Calculated properties

Task: estimate the HSE06@PBE result for GaPN₂O [Cm, no. 8] ((001) in-plane biaxial strain of -1.5%).
Answer: calculated VBM–CBM gap 5.72 eV

Task: estimate the GGA-PBE result for Zn4HfSnO8 [P2/m].
Answer: calculated VBM–CBM gap 1.56 eV

Q: What does optB88-vdW give for HfVRe [Imma, no. 74] (uniaxial [100] strain of -1%)?
A: The calculated VBM–CBM gap is 0.00 eV.

Task: estimate the HSE06@PBE result for BaPt₂S₃ [P4₁2₁2, no. 92] ((001) in-plane biaxial strain of -1.6%).
Answer: calculated VBM–CBM gap 1.95 eV